Calculated properties

- Ti4GeC3 in P63/mmc, (10-11) surface, ending in Ti over C (out of TiC), Ge, Ti, Ti, Ti, C, C, TiC, Ti, Ge, C and Ti and, on the other side, ending in Ge over Ti, Ti, C, TiC, Ge, C, Ti, Ti, Ti (out of TiC), Ti, C, C, C and TiC: DFT-r2SCAN mean surface energy 2.26 J/m², mean tensile surface stress averaged over directions 2.8 N/m
- zinc-blende BeS in F-43m, Cu on Be's site, in the growth that favours it most: r2SCAN with HSE06 band edges (remark: further charges may be stable) formation energy with Fermi level in mid gap 0.35 eV
- Cd4OS3 (010) in No. 31, outermost layer Cd, subsurface S, from the bulk band edges: DFT-r2SCAN ionization energy 6.08 eV
- indium telluride InTe2 in No. 12: r2SCAN+rVV10 exfoliation energy 19.0 meV/Å², exfoliation energy 52 meV/atom, layer ionisation energy 5.16 eV
- alpha-CsB5O8 (011), outermost layer B, subsurface O, from the bulk band edges: DFT-r2SCAN electron affinity 1.11 eV
- Sb0.5Bi0.5Te in No. 164, random mixed crystal: r2SCAN+rVV10 volume 33.7 Å³/atom
- WZ InP, phosphorus vacancy: r2SCAN+rVV10 with HSE06 band edges (remark: further charges may be stable) zero phonon line (hole capture at charge -1) 0.87 eV, relaxation energy (hole capture at charge -1) 0.32 eV, mean phonon energy (hole capture at charge -1) 16 meV, lower bound on the Huang Rhys factor (hole capture at charge -1) 20.0, classical barrier to nonradiative capture (hole capture at charge -1) 0.23 eV, emission peak if radiative (hole capture at charge -1) 0.54 eV
- bixbyite In2O3 in Ia-3, C on O's site next to interstitial H: DFT-HSE06 (remark: the host may rearrange around C_O–H_i(+3)) binding energy (positive if they attract) (C_O(+2) + H_i(+1) → C_O–H_i(+3)) 0.03 eV
- Ca2VO4Cl in No. 57, vanadium antisite on the calcium site, site 4d at 0.36 0.53 0.25: r2SCAN with HSE06 band edges emission width at 300 K (hole capture at charge 0) 0.63 eV
- sodium niobium nitride NaNbN2 in No. 166, (10-17) face, outermost layer half a plane of Na, subsurface N: DFT-r2SCAN tensile surface stress averaged over directions -0.2 N/m
- iron oxide Fe4O5 in No. 63, (001) face, outermost layer O, subsurface Fe and O, from the bulk band edges: r2SCAN+U ionization energy 5.55 eV
- LiNbO3-type MgTiO3 (11-20), outermost layer O, subsurface O and O: DFT-r2SCAN surface energy 1.59 J/m2
- SrBi2O6 in P-31m, O vacancy: DFT-HSE06 transition level above valence band (+2/+1) 1.76 eV, transition level below conduction band (+2/+1) 1.01 eV, transition level above valence band (+1/0) 2.14 eV, transition level below conduction band (+1/0) 0.63 eV, transition level above valence band (0/-1) 2.70 eV, transition level below conduction band (0/-1) 0.07 eV
- ordered In1.5Ga0.5O3 in No. 206, neutral indium vacancy, In-rich: DFT-r2SCAN unrelaxed formation energy 9.89 eV, change of net moment 1 μB
- Tb3Cu3Sb4 in I-43d, (211) surface, ending in Sb over Tb, from the bulk band edges: DFT-r2SCAN (remark: 4f levels left out) electron affinity 3.79 eV
- 4M-YSeF, native fluorine interstitial: r2SCAN with HSE06 band edges (remark: further charges may be stable) transition level above valence band (+1/-1) 0.72 eV, transition level below conduction band (+1/-1) 2.33 eV